Computed values

| crystal | symmetry | method | result |
|---|---|---|---|
| LiRhAl2 intermetallic | No. 225 | r²SCAN | unscreened Drude plasma frequency ħω_p 7.35 eV; lowest bulk plasmon energy 18.61 eV; localised surface plasmon Q factor (−ε1/ε2) for 633 nm light 2.1; solar energy absorption of an opaque layer 29 %; fraction of daylight transmitted by a 10-nm-thick film 61 %; mean interband ε″ (800–2500 nm) 18 |
| GdIn intermetallic | No. 47 | r²SCAN | unscreened Drude plasma frequency ħω_p 3.86 eV; minimum unscreened ħω_p over polarizations 2.52 eV; lowest bulk plasmon energy 12.38 eV; solar energy absorption of an opaque layer 45 %; fraction of daylight transmitted by a 10-nm-thick film 23 %; energy width ΔE of the hyperbolic window 0.00 eV |